DFT results

4H-SiC, pair made of a vanadium-for-silicon substitution and a germanium-for-silicon substitution, 4H polytype, charge 0, spin 1/2, on the hexagonal site of Si and the quasi-cubic site of Si, about Cs symmetry, nucleus: Si with 4 C at 1.87 to 1.89 Å, 3.05 Å from the atom with the most spin, mean of 2 alike
functional: r2SCAN on HSE06 geometries
remark: the isotropic part lacks core polarization
²⁹Si isotropic hyperfine coupling constant: -33.5 MHz
axial spin-dipolar term b of the ²⁹Si A-tensor (A∥ = a_iso + 2b): -1.62 MHz